Computed values

With HISS, we obtain for MoPtS3Te (P3m1, #156) a theoretical energy gap of 0.00 eV.